diamond (carbon), Mo interstitial, neutral charge state by PBEsol (partly with r2SCAN force constants) + T-matrix (remark: not checked against measurements; from a small supercell, whose images affect the defect strongly) => f_res,min from the phonon scattering phase shifts, sharp or broad resonance 6.8 THz
titanium nitride (TiN) (#225), (100) cleavage through a layer of substitutional Ni on Ti sites, Ni at 2.79 atoms per nm² = 1 per 4 primitive cells of the plane, no net charge, fracture between atomic planes spaced 2.12 Å, Ti+N-terminated on both sides by PBEsol on rescaled r2SCAN geometries (remark: not checked against measurements) => W_sep(with Ni) − W_sep(pure) per Ni atom for rigid cleavage -0.22 eV, peak cohesive stress in unrelaxed cleavage, approximated by the stress at r2SCAN's peak-stress opening 31.7 GPa, estimated change in peak cohesive stress (σ_max − σ_max,pure)/σ_max,pure at the r2SCAN peak-traction opening -5.4 %
4H-SiC (P63mc), B on Si's site next to interstitial O, 4H polytype, charge -1, Cs symmetry, local vibrational mode: the 4th highest of 5, in a phonon gap by r2SCAN => fractional contribution to the mode kinetic energy from a C neighbour 1.73 Å away from the B of the defect 0.35, fractional contribution to the mode kinetic energy from a C neighbour 1.72 Å away from the B of the defect 0.22, kinetic energy distribution (KED) fraction for the B atom in the defect 0.21, angle of the mode eigenvector to the crystallographic c axis at the defect's boron atom 90 deg
bond-breaking step MoO2Cl2* → MoO2Cl* + chlorine adatom on molybdenum (321) with a preadsorbed NH density of 12.6 nm⁻², periodic surface cell of 1.11 square nanometres by optB88-vdW//rev-vdW-DF2 (remark: the same calculation in rev-vdW-DF2 missed its lab check on clean surfaces' barriers; a bond is so stretched that an adsorbate may be little more than its pieces; it may split as it lands; the saddle has no imaginary mode on a rigid slab) => transition-state energy relative to the adsorbed reactant 0.01 eV
diamond cubic Si (Fd-3m), Se on Si's site next to interstitial Ni, net spin 1 μB at charge +1 and 0 μB at charge 0 by r2SCAN (remark: this method missed its lab check) => E(+/0) - E_VBM 0.47 eV, E_CBM - E(+/0) 0.30 eV
the reaction Ru(dmbd)(CO)3* → Ru(CH3C(CH2)C(CH2)CH2)(CO)3* + H* on Al-terminated RuAl(100) precovered with 22.3 Ru per nm², 1.61 nm² cell, dmbd: 2,3-dimethylbutadiene by rev-vdW-DF2 (remark: this method missed its lab check on clean surfaces' barriers; an adsorbed state may be short-lived; it may split as it lands; the search may have missed a lower arrangement of the layer) => transition-state energy relative to the adsorbed reactant 0.28 eV
NH2/NH-terminated amorphous Si3N4 (4.3 NH2/nm², 4.3 NH/nm²), band of the antisymmetric N-H stretch of hydrogen-bonded NH2 bonded to Si (one mode per cell) at the reacting site after the step N-H* + Hf(NMe2)4 → N-Hf(NMe2)3* + HNMe2, slab model with a cell area of 1.2 nm² by PBEsol (remark: not checked against measurements; one small patch, and a learned potential made the glass; the product may have lower forms) => IR intensity per cell with the field normal to the surface 1.6 km/mol
Pca2₁ ZrO2 with 6.25% Nd on cation sites, compensated by vacancies on 1.56% of O sites, (001) film with εxx = εyy = 0% in the film plane, one Zr30Nd2O63 SQS supercell, homogeneous reversal via space group Pbcm, O atoms traversing the cation planes by r2SCAN (remark: the same calculation in r2SCAN+rVV10 missed its lab check; real films switch at far lower fields) => intrinsic coercive field from the maximum slope of the switching path, forward 15.3 MV/cm, intrinsic coercive field from the maximum slope of the switching path, backward 14.9 MV/cm
TiSi2 (Fddd), Ca migration by the vacancy mechanism, on Si's site, paired with a vacancy of Si, axes a < b < c by r2SCAN (remark: this method missed its lab check) => diffusion activation energy at constant vacancy concentration 0.32 eV
amorphous Ga-Zn oxide (Ga:Zn = 2:1), O atom (bonded to 3 Ga; 3.64 Å from the defect) at interstitial H (charge +1; as a hydroxyl; nearest metals Zn at 2.3 Å, Ga at 2.4 Å, Zn at 2.5 Å, Ga at 2.7 Å and Ga at 3.2 Å) by HSE06 on r2SCAN geometries (remark: such values missed their lab check; a learned potential made the glass; includes a lasting rearrangement of the glass) => electric quadrupole coupling constant C_Q of the O-17 nucleus 5.38 MHz
(10-10) surface of AlN with one OH group bonded to each outermost aluminum and one hydrogen atom to each outermost nitrogen, band of the Hf-Cl stretch of Cl bonded to Hf (2 modes per cell) at the reacting site after the step O-H* + HfCl4 → O-HfCl3* + HCl, slab model with a cell area of 0.9 nm² by rev-vdW-DF2 (remark: not checked against measurements; the product may have lower forms; less sure, as it couples to atoms that were held) => IR intensity per cell with the field normal to the surface 28 km/mol
cubic yttria (#206), Ca-for-Y substitution adjacent to a Ge-for-Y substitution, lowest-energy configuration for each charge state by HSE06 (remark: not checked against measurements) => ΔEf (q = 0) at a hydrostatic volume change ΔV/V0 = -1.5% -108 meV, ΔEf (q = 0) at a hydrostatic volume change ΔV/V0 = +1.5% 91 meV, strain-induced change in formation energy of the defect in charge state 0, most favourable orientation, (001) biaxial strain of -2% -239 meV, strain-induced change in formation energy of the defect in charge state 0, most favourable orientation, (001) biaxial strain of +2% 0 meV, formation enthalpy change of the defect in charge state 0 with uniaxial loading along [110] to -1% strain, preferred orientation -45 meV, formation enthalpy change of the defect in charge state 0 with uniaxial loading along [110] to +1% strain, preferred orientation -16 meV
beta-gallium(III) oxide (#12), Zr-for-Ga substitution adjacent to a Ga vacancy, on two Ga sites with 4 and 6 O neighbours (mean bond lengths 1.84 and 2.00 Å, respectively), total moment 1 μB at q = -1 and 0 μB at q = -2, metastable geometry at q = -1 and -2 by HSE06 (remark: one charge is never the lowest (negative U); the host also self-traps holes; from an extrapolated curve; such barriers missed their lab check, and real ones can be far lower) => classical activation energy for hole capture at charge -2, from the CC diagram 0.19 eV
triniobium aluminide (Nb3Al) (#223), unsupported (111) film with a thickness of 1.09 nm, made, 15 atomic planes, both outermost planes Al, [1-21] transport at 300 K by RPBE on rescaled r2SCAN geometries (remark: not checked against measurements) => ballistic electrical conductance per unit transverse length 3.23 G₀/nm, specific ballistic conductance Gb/A 0.228 ×10¹⁵ S/m², ratio of ballistic conductance per cross-sectional area to that of the bulk 0.228, σ/σ_bulk (same constant τ) 0.110
bare tetragonal SrTiO3(001), SrO-ended, after 0.8 O per nm² were each replaced by 2 F, in-plane supercell area: 1.21 nm2 by r2SCAN+rVV10 => average Bader charge, before surface modification, on surface Ti atoms that receive 1 added F 2.32 e, mean net atomic charge (Bader) after modification, surface Ti with 1 added F neighbours 2.31 e, initial mean bond distance to back-bonded O neighbours, intact bonds, for surface Ti that takes up 1 added F 1.957 Å, mean Ti–O back-bond length after modification, intact back bonds of surface Ti bonded to 1 added F 1.910 Å
amorphous In-Ga oxide (In:Ga = 2:1), O atom (bonded to 3 In at 2.00 to 2.19 Å), defect-free, quenched sample 8 by r2SCAN (remark: such values missed their lab check; a learned potential made the glass) => electric quadrupole coupling constant C_Q of the O-17 nucleus 4.64 MHz, asymmetry ηQ of the quadrupole coupling tensor 0.55
wurtzite ZnO with 16.7% Li and 16.7% Sc on the cation sublattice, fully relaxed, single Zn32Li8Sc8O48 SQS by HSE06 on r2SCAN+rVV10 geometries (remark: this method missed its lab check) => computed bandgap (counting any defect levels) 3.02 eV
Ga-Zn-O in the amorphous phase (Ga:Zn at. ratio 1:1), Ga atom (neighbours O at 1.82, 1.84, 1.90 and 1.95 Å; nearest metal Ga at 3.06 Å; 2.1 Å from the defect) at an O vacancy (charge +2; the missing O was bonded to 2 Ga and 1 Zn; nearest metals Zn at 2.1 Å, Ga at 2.1 Å, Ga at 2.5 Å, Ga at 3.1 Å and Ga at 3.7 Å) by HSE06 on r2SCAN geometries (remark: such values missed their lab check; a learned potential made the glass; includes a lasting rearrangement of the glass) => NQCC C_Q for Ga-71 26.2 MHz, asymmetry ηQ of the quadrupole coupling tensor 0.60
α-aluminum oxide, La-for-Al substitution adjacent to a Zn-for-Al substitution, defect charge of -1 by r2SCAN => 2-atom average of the O net atomic charge (Bader) at 3.0 Å from the defect center -1.63 e, 2-atom average of the O net atomic charge (Bader) at 3.4 Å from the defect center -1.59 e, atoms-in-molecules (AIM) charge of one oxygen atom 3.6 Å from the defect's center -1.64 e, atoms-in-molecules (AIM) charge of one oxygen atom 4.0 Å from the defect's center -1.64 e, atoms-in-molecules (AIM) charge of one aluminum atom 4.1 Å from the defect's center 2.52 e
cation-deficient wurtzite Al0.75Sc0.25N with 2.08% of cation sites vacant to compensate Hf on 6.25% of cation sites, biaxially strained (-3%) (0001) film, single Al32Sc12Hf3N48 SQS, coherent polarization reversal through the layered hexagonal phase by r2SCAN+rVV10 => mean anion shift relative to the cation sublattice 1.136 Å, anion effective charge Z_eff averaged over its displacement -2.93 e
NH2NH(ads) on Ru(0001) at a preadsorbed TMM coverage of 2.0 nm⁻², 1.02 nm² cell, tmm: trimethylenemethane by rev-vdW-DF2 => sum of net atomic Bader charges over the adsorbate -0.29 e, adsorption-induced work function shift Δφ -0.60 eV, ω_max of the adsorbate (harmonic) 3358 cm^-1
gaseous VHEt3⁺, triplet, rearranged, cation of: triethylhydridovanadium by ωB97X-D3(BJ) => zero-point energy 5.596 eV
hydrogenation of the surface acac ligand to Hacac* by N2H4*, leaving NH2NH*, on Rh(100), Hacac: acetylacetone (enol), acac: acetylacetonate by harmonic transition-state theory on rev-vdW-DF2 (remark: this method missed its lab check on barriers; a lower minimum lies just before the saddle) => common logarithm of the rate constant of the forward reaction in s⁻¹ per site, at 200 °C and unit coverages 8.9, common logarithm of the rate constant of the forward reaction in s⁻¹ per site, at 300 °C and unit coverages 9.4, common logarithm of the rate constant of the forward reaction in s⁻¹ per site, at 400 °C and unit coverages 9.8
thermal ALD of Ni on Ni(111) using NiCp(NO) followed by NH3 and then H2, doses: 10 Pa for 2 s then 100 Pa for 10 s then 100 Pa for 10 s, with 5 s purges by a mean-field microkinetic model on optB88-vdW//rev-vdW-DF2 (worse than guessing on published processes) (remark: this model missed its lab check; the model has no sink for the precursor's carbon, so any that stays limits growth) => bottom of the ALD process temperature window, scan of 50–400 °C 275 °C
dissociation of adsorbed N2O into adsorbed N2 and O on Pt(111) by rev-vdW-DF2 (remark: not checked against measurements) => energy change of the surface reaction, each species adsorbed on its own -1.73 eV
an intermediate of the gas-phase insertion NiCl2 + SiF2 → Ni(SiClF2)Cl, triplet, with both the old and the new bonds by PBE0-D3(BJ)//ωB97X-D3(BJ) (remark: not checked against measurements) => H_rel (298 K, separated reactants as zero) -113.3 kJ mol⁻¹
gaseous SbCl2(NEtMe), name: dichloro(ethylmethylamido)antimony by ωB97M-V//ωB97X-D3(BJ) (remark: the ion is at best metastable) => energy change of the cation on relaxation from the neutral geometry -0.61 eV
diffusion of the pair of substitutional Sn and a vacancy on Al sites in bulk CsCl-type IrAl by PBEsol (remark: not checked against measurements) => migration energy barrier 2.46 eV
hexagonal wurtzite Al0.67Sc0.33N(0001) slab between the Ti-terminated (111) surfaces of two TiN electrodes shorted together, 8 cation layers, zigzag-chain ordered alloy, rock-salt TiN lattice-matched to the film, abrupt monodomain, interfacial electrode metal plane at the top interface substituted by Pt, polarization directed away from the top interface by PBEsol on r2SCAN+rVV10 geometries (remark: not checked against measurements; the electrode is strained by up to 5.6%; an electrode reconstructed) => out-of-plane electric field in the film (negative when opposite to the polarization) 0.0 MV/cm
phosphorus at a Σ = 27 (115)[1-10] symmetrical tilt boundary in an fcc copper bicrystal, 1.00 nm² per solute atom by r2SCAN (remark: only its sign was checked against measurements) => solute-induced change in the work of separation per solute atom in the Rice-Wang model, solute staying where cleavage leaves it (negative = embrittling) -0.69 eV, change in the Griffith work of interfacial separation due to the solute (solute left at the site where cleavage finds it) -0.11 J/m^2
bare θ-TaN(0001), ending in Ta, ordered monolayer of the amine C10H6F17N (R-NH2 → RNH2*, R = 1H,1H,2H,2H-perfluorodecyl), Γ = 3.84 molecules nm⁻², 2/cell by rev-vdW-DF2 (remark: not checked against measurements; the uncoated surface has a lower, rebuilt form) => average reaction energy per adsorbate (uncoated surface and gas as reference, negative = favourable) -1.88 eV, ΔE_rxn per unit area (vs uncoated surface + gas, negative if exothermic) -7.2 eV/nm²
NiCl2(10-14) with one added NiCl2 unit, reaction Ni* + 2 Cl* + NMe3(g) → NiCl2(NMe3)(g) at the added Ni atom (originally bonded to 4 Cl), in-plane supercell area: 1.44 nm2 by RPBE//r2SCAN+rVV10 (remark: not checked against measurements; its electronic state is in doubt) => overall reaction energy per atom removed -0.54 eV